DFT results

According to RPBE+D3, NaSrIn3P4 (P-43m, #215) has a minimum optical phonon frequency ω_min at the Γ point (imaginary modes negative) of 61.16 cm^-1. According to MEAM (force field), rock-salt TiN (Fm-3m, #225) ((001) biaxial strain, ε = -0.75%) has a minimum optical phonon frequency ω_min at the Γ point (imaginary modes negative) of 453.1 cm^-1. According to GGA-PBEsol, CaCdF4 (P4/mmm, #123) ((100) biaxial strain, ε = +1.6%) has a minimum optical phonon frequency ω_min at the Γ point (imaginary modes negative) of 111.7 cm^-1. According to GGA-PBE, B32 LiAl (ε_biax = +2% in the (111) plane, all other strains zero) has a minimum optical phonon frequency ω_min at the Γ point (imaginary modes negative) of 252.5 cm^-1. At the PET-OMat-S+D3(BJ) (machine-learned potential) level, Cd4Se3Te (P3m1, #156) shows a minimum optical phonon frequency ω_min at the Γ point (imaginary modes negative) of 20.85 cm^-1. At the PBE+D3(BJ) level, antifluorite Li2O (ε_biax = +2% in the (111) plane, all other strains zero) shows a minimum optical phonon frequency ω_min at the Γ point (imaginary modes negative) of 434.4 cm^-1. At the GGA-PBEsol level, InAlP2 (P-4m2) (+2.4% uniaxial strain along [001], other dimensions held) shows a minimum optical phonon frequency ω_min at the Γ point (imaginary modes negative) of 99.29 cm^-1 and a direction-averaged optical dielectric constant of 9.698. At the PBE+D3(BJ) level, GaBNP (R3m) shows a minimum optical phonon frequency ω_min at the Γ point (imaginary modes negative) of 171.7 cm^-1. According to MACE-MPA-0 (machine-learned potential), ZrAl3 (Pm-3m, #221) (in the unit cell of RhAl3) has a minimum optical phonon frequency ω_min at the Γ point (imaginary modes negative) of 287.2 cm^-1. At the LDA level, L10 FePt (P4/mmm) (+0.5% biaxial strain in the (001) plane) shows a minimum optical phonon frequency ω_min at the Γ point (imaginary modes negative) of 169.4 cm^-1. At the MACE-MPA-0 (machine-learned potential) level, RuCuAl4 (P4/mmm) shows a minimum optical phonon frequency ω_min at the Γ point (imaginary modes negative) of 113.0 cm^-1. At the MACE-MPA-0 (machine-learned potential) level, CaY2CrO6 (R-3, #148) shows a minimum optical phonon frequency ω_min at the Γ point (imaginary modes negative) of 131.7 cm^-1. According to GGA-PBEsol, AuCu2 (Fd-3m, #227) (in the unit cell of MgCu2) has a minimum optical phonon frequency ω_min at the Γ point (imaginary modes negative) of 49.68 cm^-1. At the LDA level, trigonal Se (P3221) (-1.2% biaxial strain in the (0001) plane) shows a minimum optical phonon frequency ω_min at the Γ point (imaginary modes negative) of 134.8 cm^-1. According to GGA-PBEsol, tetragonal ZrOS (+1% [110] uniaxial strain) has a minimum optical phonon frequency ω_min at the Γ point (imaginary modes negative) of 167.2 cm^-1. At the GFN1-xTB (tight binding) level, TaMo3S8 (Imm2, #44) (remark: doubtful: it relaxed to a cell whose proportions differ from the given one's by over 8%) shows a minimum optical phonon frequency ω_min at the Γ point (imaginary modes negative) of 20.18 cm^-1.